First-principles data

## Zr8Au (I4/mmm), (100) surface, 19.1 Å film
r²SCAN+SOC results
remark: doubtful: it includes the strain energy of another functional's geometry
γ_surf: 1.8 J/m2

## Ag1 Cu1 Hf1 In1 (F-43m), (110)-oriented surface, 13.8 Å film
r²SCAN+SOC results
remark: doubtful: it includes the strain energy of another functional's geometry
γ_surf: 1.3 J/m2